DFT results

Compound	Space group	Case	Theory	Remark	Result
adsorbate-free In0.5Ga0.5As(110)	-	etch step *AsH + HCl(g) → Cl (on 1 In) + *AsH-H (HCl splitting its H-Cl bond; once the site has reacted with 1 HCl), 1.46 nm² cell	r2SCAN+rVV10	its k-points omit Γ, so the gap may be too wide; the alloy is an ordered stand-in	highest occupied level of the slab relative to the vacuum level before reaction -5.68 eV; lowest unoccupied orbital energy of the initial slab on the absolute vacuum scale -4.03 eV
aqueous [Hg(C2H7NO)2]²⁺	-	roughly seesaw, singlet, ligand bound by 2 alcohol OH and 2 amine N, protonated at coordinated alcohol O ×2; ligand, in any protonation state: ethanolamine	ωB97M-V/SMD//B3LYP-D4 with no outer waters	-	highest occupied molecular orbital (HOMO) energy -10.878 eV; LUMO energy level (E_LUMO, potentially a diffuse state) 0.145 eV; continuum-model energy of solvation -840.4 kJ mol⁻¹; dipole moment (origin at the center of mass) 3.52 D
β-Si3N4(0001) with 6.0 NH2 and 6.0 NH per nm²	-	band of the bend of NH bonded to two Si (mixed with the antisymmetric Si-N stretch of NH bonded to two Si; the 2nd highest in wavenumber of 3 such; one mode per cell) at the reacting site before the step N-HfCl3* + NH3 → N-HfCl2(NH2)* + HCl (earlier: HfCl4 binds at N-H and loses Cl as HCl), 1.5 nm² cell	DFT-PBEsol	not checked against measurements	infrared intensity per cell for polarization perpendicular to the surface 6.6 km/mol
bond-breaking step that turns adsorbed Al(C2H5)F into adsorbed Al(C2H5) plus fluorine adatom on Al/Ru-terminated RuAl(110)	-	-	RPBE//rev-vdW-DF2	this method puts whole depositions too far uphill	reaction energy with each species adsorbed separately 0.46 eV
amorphous 1:3:6 indium-gallium-zinc oxide	-	Zn atom (bonded to 4 O; 3.43 Å from the defect) at interstitial H (charge +1; as a hydroxyl; nearest metals Ga at 2.4 Å, Ga at 2.5 Å, Zn at 2.6 Å, Zn at 2.7 Å and Ga at 2.9 Å)	DFT (r2SCAN)	not checked against measurements; a learned potential made the glass; without the cell's charged background, about 0.2 eV higher per unit of positive charge; with the core hole its sign may differ	initial-state ΔBE(Zn 1s) vs. the Zn mean in the defect-free film 0.37 eV; initial-state Zn 1s core-level binding energy shift relative to the same atom in the defect-free structure 0.24 eV
bond-cleaving attack of water, assisted by H3PO4, on the Si–N bond of the SiON cluster model Si(OSiH3)(NH2)2-NHSiH3 in the aqueous phase	-	3 further explicit waters, etchant at 1 mol/L, associative path	PBE0-D3(BJ)/SMD//B3LYP-D4	this method missed its lab check; probably overstates the barrier, as another protonated group would leave first; another of the molecules may react from a side branch more easily; ωB97M-V's Si-N barriers are far below those from measured etch rates	effective activation Gibbs energy at 25 °C (maximum rise above the lowest preceding minimum, reactants included) 60.4 kJ mol⁻¹; decadic logarithm of the Eyring–Polanyi rate per bond in s⁻¹ at 25 °C with etchant at 1 mol dm⁻³ 2.2
amorphous In-Zn oxide (In:Zn = 1:2)	-	O atom (bonded to 4 Zn; 2.78 Å from the defect) at interstitial H (charge -1; as H on metal; nearest metals Zn at 1.6 Å, In at 1.9 Å, Zn at 2.1 Å, Zn at 2.6 Å and Zn at 3.2 Å)	LAK on r2SCAN geometries	such values missed their lab check; a learned potential made the glass; usually not the lowest form at this charge	¹⁷O QCC (C_Q) 1.68 MHz
antipolar orthorhombic (Pbca) HfO2 with Sc on 12.5% of the cation sites and Mo on 6.25% of the cation sites	-	stress-free, one quasi-random Hf26Sc4Mo2O64 cell	DFT (r2SCAN)	not checked against measurements	energy referenced to the polar Pca21 structure -3.7 meV per formula unit
tetragonal lead(II) titanate	P4mm	rhodium-for-titanium substitution, in the growth that favours it most, with chemical potentials relative to the elements of -0.62 eV for Rh and -7.84 eV for Ti	r2SCAN with HSE06 band edges	not checked against measurements	charge-state +2 formation energy (EF at the VB maximum) 0.51 eV; charge-state +1 formation energy (EF at the VB maximum) 0.68 eV; charge-state 0 formation energy (EF at the VB maximum) 1.29 eV; charge-state -1 formation energy (EF at the VB maximum) 2.21 eV; formation energy with the Fermi level at midgap 0.69 eV
C-for-O substitution with extra F near the interface of a-SiO2 capping a-InGaZnO4 (model 2)	-	6.6 Å into the amorphous InGaZnO4 from interface 1	HISS	one site in one model; includes a wider rearrangement of the stack; an unsure charge correction; not checked against measurements	binding energy of F relative to a free F atom (positive if bound), Fermi level at the VBM of amorphous InGaZnO4 0.58 eV; F binding energy with EF at midgap of a-InGaZnO4 (free-atom reference, positive = bound) 2.36 eV
vacancy-compensated Be-doped Pca2₁ Hf0.5Zr0.5O2, Be on 3.12% of cation sites and vacancies on 1.56% of O sites	-	(111) film at 0% biaxial strain, one quasi-random Zr16Hf15BeO63 cell, uniform polarization reversal with the polar and spacer layers swapping roles	DFT-PBEsol	not checked against measurements	ferroelectric switching energy barrier 48.6 meV per formula unit; reaction energy of polarization switching, E_final − E_initial, without dopant rearrangement 5.7 meV per formula unit; spontaneous polarisation along c, taken as half the switched charge 47.9 μC/cm2
adsorbed Si3H8 reacting with adsorbed I to give adsorbed SiH3SiH2SiH2 plus adsorbed HI on the Si-terminated (10-12) surface of NbSi2 precovered with 5.2 I per nm²	-	1.53 nm² cell	optB88-vdW//rev-vdW-DF2	the same calculation in rev-vdW-DF2 missed its lab check on clean surfaces' barriers; the layer rearranges into a higher form than its reference, and a lower one may exist; the barrier may be too high, as the path starts above the reactants' lowest state; the surface itself rearranges	transition-state energy relative to the separately adsorbed products 1.40 eV
amorphous InGaZnO4	-	reaction Zn-O + H2S → Zn-SH + H-O of one molecule with one Zn-O bond, lowest found in a search over such bonds	r2SCAN on r2SCAN+rVV10 geometries	barely checked against measurements; a learned potential made the glass; probably about 0.2 eV too low, to judge by coupled cluster on molecules; the search is unsure in glasses with a metal; the molecule may have easier ways to react; the attacked bond doesn't fully break	transition-state energy relative to the gas-phase molecule and pristine glass 1.64 eV
bare MgO (100) substrate	-	Si atom (bonded to 2 H and 2 N, and to O of the surface) of intact adsorbed SiH2(NHtBu)2, coverage 0.71 per nm²	PBEsol ΔSCF on r2SCAN+rVV10 geometries	not checked against measurements	core-level Si 2p3/2 binding-energy shift (relative to Si bonded to 2 H and 2 N in gaseous SiH2(NHtBu)2) -0.80 eV
outward diffusion of B at the Al-terminated NiAl(100) surface	-	1.5 B atoms/nm², from its most stable site up to 2.15 Å deep to that on the surface	r2SCAN+rVV10 on rescaled rev-vdW-DF2 geometries	not checked against measurements; a host atom moved far off its site; metastable, as a structure with a displaced host atom lies lower; the saddle leads to a state with a displaced host atom	Ea (overall, without ZPE) 0.41 eV
adsorbate layer of NO on Ni2Al3(10-11) with Al termination	-	1.21 nm² cell	optB88-vdW//rev-vdW-DF2	not checked against measurements	average adsorption energy per adsorbate at a coverage of 0.8 nm⁻² (negative if bound) -4.34 eV; average adsorption energy per adsorbate at a coverage of 4.1 nm⁻² (negative if bound) -4.25 eV; average adsorption energy per adsorbate at a coverage of 9.1 nm⁻² (negative if bound) -3.80 eV